Computed values

We ran hybrid DFT (HSE06) on ZnMnTeSe [R3m] and found that its calculated band-gap energy is 2.6 eV.
We ran DFT (r2SCAN) on monoclinic NaAu(IO3)4 [P2_1/c] and found that its electron effective mass m* is 7.20 m₀.
We ran DFT (r2SCAN) on tetragonal LaMnAgGe2 [I-4m2] and found that its unscreened plasma energy of the conduction electrons is 3.40 eV, its minimum Drude plasma frequency over polarization directions is 3.34 eV, its lowest plasmon excitation energy is 13.94 eV, its interband transition threshold is 0.31 eV, its solar absorptance of an opaque sample is 50 % and its luminous transmittance T_lum for a 10 nm thin film is 25 %.
We ran DFT (r2SCAN) on monoclinic YNi2Sn2 [C2/m] and found that its optical dielectric constant (real part, 633 nm) is 3.1 and its imaginary part of the dielectric constant at a wavelength of 633 nm is 12.